Calculated properties

non-crystalline HfF4, ligand transfer F* + TiCl4 → Cl* + TiFCl3, which hands Cl to a top Hf atom (originally bonded to 6 F), surface unit cell of 1.39 nm²; r²SCAN+rVV10 (remark: one site of one small amorphous model); interatomic Cl-Hf distance in the activated complex (bond made by the reaction): 2.45 Å; interatomic Ti-F distance in the activated complex (bond made by the reaction): 1.94 Å; Ti-Cl separation at the saddle point (bond broken in the reaction): 2.72 Å; F-Hf separation at the saddle point (bond broken in the reaction): 2.13 Å; lower bound on the magnitude of the transition-state imaginary frequency: 24 cm^-1
XeF2 adsorbed on Si(111), with one CH3 on each top Si atom, coverage 0.87 per nm², reacted: split into Xe (unbound), CH3F (with CH3 from the surface, unbound) and F (on Si), 2 Xe-F bonds opened; RPBE-D3//r²SCAN+rVV10 (remark: not checked against measurements; other products may be lower); reactive adsorption energy from the gas (negative if exothermic): -4.46 eV
amorphous In-Ga oxide (In:Ga = 2:1), O atom (neighbours Ga at 1.87 Å (which has 4 O), In at 2.10 Å (6 O), In at 2.13 Å (6 O)), defect-free, quenched sample 5, rearranged to a lower form, 1 eV broadening, energy scale calibrated to ZnO's measured peak; LAK with a full core hole on r²SCAN geometries (remark: such values missed their lab check; a learned potential made the glass); E_onset (O K-edge, σ = 0.25 Mb): 531.87 eV; centroid energy of the O K-edge absorption spectrum between 528 and 548 eV: 538.38 eV; photon energy of the 1st of 4 absorption maxima at the oxygen K edge: 533.7 eV; E_peak (O K-edge XAS, 2nd of 4 peaks): 535.8 eV; energy position of peak 3 of 4 in the O K-edge absorption spectrum: 537.7 eV; photon energy of the 4th of 4 absorption maxima at the oxygen K edge: 541.5 eV
initially bare rutile TiO2(110), after replacing 1.7 O per nm² by S, 1.15 nm² cell; HSE06//r²SCAN+rVV10 (remark: sensitive to the slab's thickness); highest occupied state of the slab's upper half relative to the vacuum level: -8.01 eV; LUMO level of the upper half of the slab relative to vacuum: -5.00 eV
a shorted capacitor of polar (Pca21) Hf0.5Zr0.5O2 (111) between Pt(111) electrodes, 6 cation planes thick, ordered alloy, fcc Pt strained to fit the film, abrupt single-domain model, polarization counted from cubic fluorite, with 1 O added for each outermost cation at its top interface, at the bottom electrode; RPBE on r²SCAN+rVV10 geometries (remark: the same calculation in r2SCAN+rVV10 missed its lab check; an electrode reconstructed; includes any change in the interface's bonding); change in electron Schottky barrier height on polarization reversal (P away from minus toward the electrode): 0.19 eV
(0001) LaF3 surface, ligand transfer F* + BCl3 → Cl* + BFCl2, which hands Cl to a top La atom (originally bonded to 9 F), surface unit cell of 1.33 nm²; rev-vdW-DF2//r²SCAN+rVV10 (remark: not checked against measurements); ΔE_min of the bound states found relative to the separated reactants: -1.75 eV; ΔE_rxn from the most strongly bound state found to the separated products: 1.10 eV
In-Ga-Zn oxide (amorphous, 1:3:2 metal atomic ratio), Ga atom (with a share of the trapped electrons; neighbours O at 1.87, 2.02 and 2.03 Å; nearest metal Zn at 2.43 Å; 2.48 Å from the defect) at interstitial H (charge -1; as a hydroxyl; nearest metals Ga at 2.5 Å, Zn at 2.5 Å, Zn at 2.6 Å, Ga at 2.7 Å and In at 2.9 Å); r2SCAN meta-GGA (remark: a learned potential made the glass; metals trap two of the electrons, and in HSE06 such forms are almost never as stable as charge +1; includes a lasting rearrangement of the glass); sphere-projected s population difference for the same atom (defective minus defect-free): 0.17
titanium interstitial in amorphous Si4O5N2, ground-state site in each structural model, averaged over models; HSE06 on r²SCAN geometries (remark: not checked against measurements; a learned potential made the glass; charge or spin leaves the guest in some cells; an electronic state is unsure); (3+/2+) level relative to the valence band maximum: 0.80 eV; (2+/+) level relative to the valence band maximum: 2.07 eV
Co(CO)4* → Co(CO)3* + CO* step on a mixed Al/Co-terminated CoAl(110) slab carrying 4.4 co-adsorbed CO per nm² beforehand, 0.91 nm² surface supercell; rev-vdW-DF2 (remark: this method missed its lab check on clean surfaces' barriers; an adsorbed state may be short-lived; it may split as it lands; no saddle, as the path falls straight to the products); Ea along the proposed path (from the adsorbed reactant): 0.19 eV
*NiCl2 + *Al → *AlCl + *NiCl on Ni(111); harmonic transition-state theory on rev-vdW-DF2 (remark: this method missed its lab check on barriers; the saddle is only one stage's, and another may be higher; a lower minimum lies just before the saddle; DFT didn't follow the whole path); log10 of the forward reaction rate per site in s⁻¹ at unit coverages and 200 °C: 13.0; log10 of the forward reaction rate per site in s⁻¹ at unit coverages and 300 °C: 13.1; log10 of the forward reaction rate per site in s⁻¹ at unit coverages and 400 °C: 13.1
θ-aluminium oxide (No. 12), pair made of N at the O position and a H interstitial defect, charge -1, spin 1/2, on the O site with 3 Al at a mean 1.83 Å, about Cs symmetry, nucleus: N with 1 H at 1.09 Å and 3 Al at 1.80 to 1.91 Å, part of the defect, 1.09 Å from the atom with the most spin; HSE06 hybrid DFT (remark: this charge is never the stable one); net p-electron spin within the atom's projector augmented-wave sphere: 0.081 electrons
SiH3 on Si-terminated tetragonal MoSi2(112) with 6.5 CH3 nm⁻² preadsorbed, 1.24 nm² surface supercell; rev-vdW-DF2 (remark: the surface itself rearranges; the layer has a lower arrangement that the search missed; may include a further rebuilding of the surface); q_ads (Bader): -0.33 e; Δφ on adsorption: 0.12 eV; top harmonic vibrational frequency of the adsorbed species: 2032 cm^-1
α-cristobalite SiO2(101) with 4.9 single silanols per nm², N atom (in C2H9N2Si; bonded to 2 C and Si; accepting an H bond from O) of the adsorbed product of the step O-SiH(NMe2)2* + NH3 → O-SiH(NH2)(NMe2)* + HNMe2 (earlier: SiH(NMe2)3 binds at O-H and loses NMe2 as HNMe2), coverage 0.61 per nm²; r²SCAN+rVV10 (remark: the product may have lower forms); d_min(N–C): 1.46 Å; distance from N to its farthest bonded C neighbor: 1.47 Å; N–Si bond length: 1.73 Å; H···A distance as acceptor A in O–H···A: 1.99 Å; z coordinate relative to the highest non-hydrogen atom of the slab without adsorbate: 1.6 Å
gallium(III) nitride, pair made of Cd at the Ga position and Zn at the Ga position, ground-state structure at each charge state q; DD-r²SCAN (remark: not checked against measurements); Ω_rel for q = -1 with EF at the valence-band maximum: 10.2 Å^3; relaxation volume of the defect with charge -1, electron chemical potential at the CBM: 4.2 Å^3; dΔE_f/dε for (001) in-plane biaxial strain (positive in tension), q = -1, εF = 0 at the VBM: -140 meV/%; lowest slope of formation energy vs. tensile strain among defect orientations, uniaxial stress along [100], charge -1, Fermi level at the valence band maximum: -75 meV/%; formation energy change per unit tensile strain under [100] uniaxial stress, highest value over orientations, q = -1, EF at the valence band maximum: -6 meV/%
S at the Σ3 (111)[1-10] STGB in bcc W, interstitial solute, areal density 2.87 nm⁻²; PBEsol with spin–orbit coupling + Landauer transport (remark: the same calculation in r2SCAN missed its lab check on pure metals' clean boundaries; the functionals differ widely on the added resistance; may not be converged); segregation-induced change in GB specific resistance: -0.020 fΩ m²; AR: 1.43 fΩ m²; electron reflection coefficient R (mean): 53.0 %; Landauer–Büttiker conductance per unit area: 0.3721 ×10¹⁵ S/m²
monoclinic HfO2(001) film on an amorphous SiO2 substrate, O atom (bonded to 1 Si at 1.62 Å and 1 Hf at 2.02 Å with an angle of 149°; 2.5 Å from the defect's centre; 1.3 Å into the amorphous SiO2 from the interface) at an O vacancy with added 2 H (charge +2; 0.9 Å into the monoclinic HfO2 from the interface) in a stack; r²SCAN ΔSCF on HSE06 geometries (remark: atoms' shifts narrowly missed their lab check; one small model of the interface; includes this model's interface dipole); O 1s BE shift vs. the mean BE inside defect-free m-HfO2: 0.70 eV